Simulation summary

formula & symmetry & system & functional & remark & result \\
\hline
the aqueous cleavage of the Si-H bond of SiH2(NH2)-H (a cluster model of hydrogen-rich nitride or polysilazane) by OH⁻ & - & 3 further explicit waters, etchant at 1 mol/L, associative path & r²SCAN-D4/SMD//B3LYP-D4 & this method missed its lab check & Gibbs free energy change for forming the third intermediate (adduct) from the isolated reactants at 25 °C 6.0 kJ mol⁻¹; Gibbs free energy of the fourth transition state (Si-H bond cleavage) relative to the separated reactants at 25 °C 32.6 kJ mol⁻¹; free energy of the fourth intermediate referenced to the isolated reactants, bond broken with a new group on the centre, T = 25 °C 0.1 kJ mol⁻¹; Gibbs energy of the fifth transition state relative to the separated reactants (Si-N breaks and 2 H transfers, 25 °C) 0.1 kJ/mol; ΔG of the product complex vs. separated reactants (25 °C) -84.4 kJ mol⁻¹ \\
α-quartz SiO2 & P3221 & S on O's site next to interstitial Li, net spin 0 μB at charge +1 and 1 μB at charge 0 & HISS & one charge is never the lowest (negative U); the pair isn't bound at some charges; such values missed their lab check & vertical photoionization energy for electron emission from charge state 0 6.32 eV; vertical photoluminescence energy for hole capture at charge 0 2.65 eV \\
single W adatom on one pseudomorphic layer of Rh grown on Ir(111) & - & - & r²SCAN+rVV10 & the program warned about an electronic state; the added element's arrangement is assumed & shortest interatomic distance to Rh at the equilibrium adsorption site (lowest in energy) 2.28 Å; adsorption height at the most stable site, measured from the clean surface's topmost atom 1.64 Å; q_Bader at the most stable adsorption site 0.76 e; magnitude of the adatom's Hirshfeld magnetic moment (spin only) at the lowest-energy site 0.00 μ_B; relative energy of the hcp site with respect to the fcc site -0.259 eV \\
amorphous gallium-zinc oxide (1:2 Ga:Zn) & - & O atom (bonded to 2 Ga and 1 Zn; 2.81 Å from the defect) at interstitial H (charge -1; as H on metal; nearest metals Ga at 1.6 Å, Ga at 2.4 Å, Zn at 3.0 Å, Zn at 3.2 Å and Zn at 3.3 Å) & DFT-r2SCAN & such values missed their lab check; a learned potential made the glass; usually not the lowest form at this charge; includes a lasting rearrangement of the glass & ¹⁷O quadrupole coupling constant (C_Q) 4.72 MHz; quadrupolar asymmetry 0.77 \\
the aqueous conversion of [Mn(C4H5O6)(H2O)4]⁺ (octahedral, sextet, ligand bound by 1 alcohol OH and 1 carboxyl O, protonated at alcohol O, carboxyl O and coordinated alcohol O) to [Mn(C4H5O6)(H2O)5]⁺ (octahedral, sextet, ligand bound by 1 carboxyl O, protonated at alcohol O ×2 and carboxyl O) & - & balanced by liquid water; ligand, in any protonation state: L-tartrate & r²SCAN-D4/SMD//B3LYP-D4 with no outer waters & not checked against measurements & ΔG° at 25 °C -5.4 kJ mol⁻¹ \\
reaction Al(CH3CH(CH2)CH3)2(Me-amd)* → Al(CH3CH(CH2)CH3)(Me-amd)* + CH3CH(CH2)CH3* on Al-terminated Ni2Al3(10-11) & - & Me-amd: N,N'-dimethylacetamidinate & RPBE//rev-vdW-DF2 & the barrier may be too low, as DFT didn't follow the whole path & Ea from the adsorbed reactant 0.69 eV; apparent activation energy relative to the gas-phase reactant 0.39 eV \\
gas-phase oxidative addition of CH₄ to NiCl₂ to form NiH(CH₃)Cl₂ & - & - & transition-state theory with Eckart tunneling on r²SCAN-D4//ωB97X-D3(BJ) & the same calculation in ωB97M-V missed its lab check on rates; needs a change of spin, so may be far slower; may be far slower at low pressure; a path in another spin may be far faster & log10 of the high-pressure rate constant k∞ (cm³ molecule⁻¹ s⁻¹) on the triplet potential energy surface at T = 100 °C -40.3; log10 of the high-pressure rate constant k∞ (cm³ molecule⁻¹ s⁻¹) on the triplet potential energy surface at T = 200 °C -33.8; log10 of the high-pressure rate constant k∞ (cm³ molecule⁻¹ s⁻¹) on the triplet potential energy surface at T = 300 °C -29.6; log10 of the high-pressure rate constant k∞ (cm³ molecule⁻¹ s⁻¹) on the triplet potential energy surface at T = 400 °C -26.6 \\
non-crystalline ZnSnO₃ & - & reaction Zn-O + H2 → Zn-H + H-O of one molecule with one Zn-O bond, reaction at one typical 1.99 Å bond, where the attacked Zn has 4 O ligands and the departing O binds 4 Zn at 90°, 109° and 113° to that bond & transition-state theory on r²SCAN+rVV10 & not checked against measurements; a learned potential made the glass; other bonds change too; may be several orders of magnitude too high; the search is unsure in glasses with a metal; reducing the cations instead may be far more favourable; includes the molecule's move from another atom, where it may react more easily; a higher saddle may lie on the way; no tunnelling or back reaction & log10 of the rate constant in s⁻¹ from the pre-reaction complex at 25 °C 5.4 \\
SiO₂ (nitrided) on SiC (4H polytype, polar planes) & - & O atom (bonded to 2 Si at 1.62 to 1.68 Å with an angle of 118°; 3.1 Å from the defect's centre; 4.0 Å into the amorphous SiO2 from the interface at the Si face (0001) of 4H-SiC) at interstitial H (charge +1; 1.4 Å into the amorphous SiO2 from the interface at the Si face (0001) of 4H-SiC) in a stack & HSE06 ΔSCF & atoms' shifts narrowly missed their lab check; one small model of the interface & O 1s binding energy shift with respect to the same atom without the defect 0.91 eV \\
wurtzite ZnO & P63mc & Cu on Zn's site next to a vacancy of Zn, net spin 3 μB at charge 0 and 2 μB at charge -1 & HISS & - & mass-weighted displacement ΔQ between charge states 0 and -1 2.78 amu^½ Å; max. atomic displacement, 0/-1 0.18 Å \\
wurtzite AlN & P63mc & Ca on Al's site next to Sc on Al's site, charge +1, spin 1, about Cs symmetry, nucleus: Al with 4 N at 1.86 to 1.90 Å, 1.9 Å from the atom with the most spin, mean of 2 alike & PBEsol on HSE06 geometries & - & ²⁷Al CQ 5.12 MHz; net spin within the atom's Voronoi cell -0.001 electrons \\
diamond cubic Si & Fd-3m & Be on Si's site, charge -1, spin 1/2, about Cs symmetry, nucleus: Be with 4 Si at 2.20 to 2.33 Å, part of the defect, 2.33 Å from the atom with the most spin & DFT-HSE06 & probably depends on the cell's size & isotropic ⁹Be HFCC a_iso -1.46 MHz; ⁹Be anisotropic hyperfine parameter b (A∥ = a + 2b) -1.82 MHz; ⁹Be nuclear quadrupolar coupling constant CQ 0.72 MHz; η_EFG 0.05; net spin within the atom's Voronoi cell 0.123 electrons; s-orbital spin population in the atom's PAW sphere 0.002 electrons \\
adsorbate-free m-HfO₂(001) & - & etch step *HfCl + HCl(g) → *HfCl-Cl + H (on 1 O), where Cl is shared with Hf (HCl splitting its H-Cl bond; once the site has reacted with 1 HCl), cell area 1.06 nm² & RPBE//r²SCAN+rVV10 & not checked against measurements; the surface is metastable, as it has a lower form & activation barrier relative to the adsorbed state 0.28 eV; ETS relative to the separated reactants 0.46 eV; reverse barrier 0.62 eV; overall barrier (largest rise from any state to a later one) 0.46 eV \\
C interstitial near the Al₂O₃/4H-SiC(0001) interface & - & Al₂O₃/4H-SiC interface #1 (Si-face, (0001)), 1.1 Å on the amorphous Al₂O₃ side, neighbours 1 Al + 2 O for q = +2 and 3 Al + 1 O for q = -2 & DFT-r2SCAN & one site in one model; a metastable level in HSE06; includes a wider rearrangement of the stack; its depth differs with its charge; the same calculation in HSE06 missed its lab check & thermodynamic charge-state transition energy (0/-1) measured from the valence band top of 4H-SiC 2.21 eV \\
SiH₃* on Si-terminated CoSi₂(111) at a preadsorbed Cp coverage of 4.0 nm⁻² & - & A = 1.49 nm² & rev-vdW-DF2 & the layer rearranges into a higher form than its reference, and a lower one may exist; the layer has a lower arrangement that the search missed & shortest interfacial Si–Co bond, adsorbate Si to surface Co 2.31 Å; shortest bond between an Si atom of the adsorbate and an Si atom of the surface 2.88 Å; largest Si-H bond length inside the adsorbate 1.52 Å \\
aluminum (Al) & #225 & W_{Al} center & DFT-r2SCAN & not checked against measurements & W defect formation energy (reference: elemental bulk W) -0.35 eV \\
beta-gallium(III) oxide & - & Zn_{Ga}-Li_{Ga} associate, charge 0, spin 1/2, on the Ga site with 4 O at a mean 1.84 Å and the Ga site with 4 O at a mean 1.84 Å, about C1 symmetry, nucleus: Ga with 6 O at 1.96 to 2.09 Å, 3.28 Å from the atom with the most spin & DFT-HSE06 & the isotropic part lacks core polarization & ⁶⁹Ga isotropic hyperfine coupling -30.2 MHz; axial hyperfine coupling constant b of ⁶⁹Ga (with A∥ = a + 2b) -0.29 MHz \\
aqueous conversion of [Co(C7H6N2)(OH)(H2O)3]⁺ (trigonal bipyramidal, quartet, ligand bound by 1 ring N, protonated at ring N) to [Co(C7H6N2)(OH)(H2O)2]⁺ (tetrahedral, quartet, ligand bound by 1 ring N, protonated at ring N) & - & balanced by liquid water; ligand, in any protonation state: benzimidazole & LC-ωPBE-D3(BJ)/SMD//B3LYP-D4 with no outer waters & not checked against measurements & ΔG° at 25 °C -4.3 kJ mol⁻¹ \\
SiH₃ on Si-terminated Mo₃Si(110) with 17.7 Mo atoms per nm² preadsorbed & - & A = 1.35 nm² & RPBE//rev-vdW-DF2 & the same calculation in rev-vdW-DF2 missed its lab check on clean surfaces; an adsorbed state may be short-lived & formation energy referenced to gas-phase SiH₄ and H₂ -0.70 eV; change in adsorbate binding energy from the clean surface (positive = weakened, negative = strengthened) -0.03 eV \\
amorphous Ga-Zn oxide (Ga:Zn = 1:1) & - & O atom (neighbours Ga at 1.86 Å (which has 5 O), Ga at 1.88 Å (5 O), Zn at 1.94 Å (4 O), Zn at 2.45 Å (4 O); 2.51 Å from the defect) at interstitial H (charge -1; as H on metal; nearest metals Zn at 1.7 Å, Ga at 1.8 Å, Zn at 3.1 Å, Zn at 3.2 Å and Ga at 3.2 Å) & LAK ΔSCF on r²SCAN geometries & not checked against measurements; a learned potential made the glass; usually not the lowest form at this charge; without the cell's charged background, about 0.2 eV higher per unit of positive charge & O 1s chemical shift in binding energy, referenced to the average of all O sites in the defect-free film -0.85 eV \\
non-crystalline TiSi₂O₆ & - & one CH4 molecule, at one cell's bottleneck, in a ring of 1 Ti, 7 Si and 8 O atoms, centred 1.74 Å from the nearest atom of the undisturbed glass, closest contact H to O 2.19 Å, at the transition state & r²SCAN+rVV10 & a learned potential made the glass & harmonic vibrational frequency of the guest's highest mode with the glass atoms frozen 3320 cm⁻¹; 2nd highest harmonic frequency from the guest-only partial Hessian 3230 cm⁻¹; 3rd highest harmonic frequency of the guest (host atoms fixed) 3190 cm⁻¹; 4th highest harmonic frequency of the guest (host atoms fixed) 3070 cm⁻¹; 5th highest harmonic frequency of the guest (host atoms fixed) 1580 cm⁻¹; 6th highest harmonic frequency of the guest (host atoms fixed) 1580 cm⁻¹ \\
F_i migration along the (101) twin boundary of C54-phase TiSi₂ & - & axis convention a < b < c (shortest to longest) & RPBE & not checked against measurements; some host atoms leave their sites in the lowest form & lowest-direction migration energy relative to bulk 0.43 eV; migration barrier in the easiest direction minus the bulk's, plus the segregation energy 0.14 eV \\
monoclinic zirconium dioxide & - & Ag_{Zr} center, charge +2, spin 1/2, about C1 symmetry, nucleus: O with 3 Zr at 2.17 to 2.24 Å, with the most spin & r²SCAN on HSE06 geometries & a lower, rearranged state exists; in a test radical the isotropic part was over 25% off the all-electron value & ¹⁷O isotropic hyperfine coupling constant -88.2 MHz; anisotropic part b of the ¹⁷O hyperfine interaction (A∥ = a_iso + 2b) -109 MHz \\
single palladium atom on the (100) face of platinum & - & - & r²SCAN+rVV10 & - & ΔEex (exchange with a surface atom) 0.231 eV \\
isolated Ga atom adsorbed on the bare (101) facet of anatase TiO₂ & - & - & DFT-PBEsol & the same calculation in r2SCAN+rVV10 missed its lab check on metal adatoms & adsorption energy referenced to the isolated gas-phase atom (negative if bound) -2.756 eV \\
CO₂ on GaN(0001) with the top Ga atoms 75% OH- and 25% H₂O-covered & - & non-dissociative adsorption, θ = 0.95 nm⁻² & r²SCAN+rVV10 & the slab has an unscreened polarization field; the surface is metastable, as it has a lower form; at best metastable, as a reacted form is lower in r2SCAN+rVV10 & E_def(surface) 0.02 eV; molecular deformation energy on adsorption 0.01 eV; interaction energy of the strained adsorbate and surface in the distortion/interaction analysis -0.34 eV; non-local van der Waals contribution to the adsorption energy -0.13 eV; ΔE_ZPE on adsorption 0.02 eV; highest harmonic vibrational frequency of the adsorbate 2411 cm⁻¹ \\
amorphous indium-zinc oxide (1:3 In:Zn) & - & Zn atom (neighbours O at 1.86, 1.87 and 1.94 Å; nearest metal Zn at 3.03 Å; 2.13 Å from the defect) at an O vacancy (charge +2; the missing O was bonded to 1 In and 3 Zn; nearest metals Zn at 2.1 Å, Zn at 2.1 Å, In at 2.5 Å, Zn at 2.8 Å and In at 3.3 Å) & DFT-r2SCAN & such values missed their lab check; a learned potential made the glass & C_Q (e²qQ/h) of ⁶⁷Zn 52.8 MHz; quadrupolar asymmetry 0.43 \\
dissociation of adsorbed SiH₃Cl into SiH₂Cl* and H* on Si-terminated TaSi₂(10-12) bearing 7.9 CH₃ per nm² & - & A = 1.53 nm² & harmonic transition-state theory on optB88-vdW//rev-vdW-DF2 & the same calculation in rev-vdW-DF2 missed its lab check on clean surfaces' barriers; the layer has a lower arrangement that the search missed; the surface itself rearranges; any barrier to entering the layer is left out & log10 of the unblocked reaction probability per gas-surface encounter at 300 °C (no blocking by the layer) -2.9 \\
AlH(N(CH3)2)2 adsorbed on Al/Cu-terminated θ-CuAl2(101) & - & - & optB88-vdW//rev-vdW-DF2 & the same calculation in rev-vdW-DF2 missed its lab check on binding energies & adsorption free energy in the harmonic approximation at 200 °C and 10 Pa -0.86 eV; adsorption free energy in the harmonic approximation at 300 °C and 10 Pa -0.54 eV; adsorption free energy in the harmonic approximation at 400 °C and 10 Pa -0.24 eV \\
near-interfacial O_i defect in an a-HfO₂/a-InGa₃Zn₂O₈ stack & - & 0.3 Å into amorphous InGa₃Zn₂O₈ from interface 1, bonded to 1 O + 2 Zn at charge +1 and to 2 Hf + 2 Zn at charge -2 & DFT-HSE06 & one site in one model; this method missed its lab check & isotropic 17O hyperfine splitting constant of the atom bearing the most spin density, in the +1 charge state -49.9 MHz \\
a single Y adatom on bare MgO(100) & - & - & HSE06+D3(BJ)//r²SCAN+rVV10 & the same calculation in r2SCAN+rVV10 missed its lab check on metal adatoms & adsorption energy referenced to the isolated gas-phase atom (negative if bound) -1.952 eV \\
reaction Al(CH₃)₂Cl* → Al(CH₃)Cl* + CH₃* on the Al/Ni termination of NiAl(110) precovered by iPr-amd at 1.2 per nm² & - & 1.64 nm² cell, iPr-amd: N,N'-diisopropylacetamidinate & optB88-vdW//rev-vdW-DF2 & the same calculation in rev-vdW-DF2 missed its lab check on clean surfaces' barriers; the barrier may be too high, as the path starts above the reactants' lowest state; the saddle has no imaginary mode on a rigid slab & Ea from the adsorbed reactant 0.54 eV; apparent activation energy relative to the gas-phase reactant -0.41 eV \\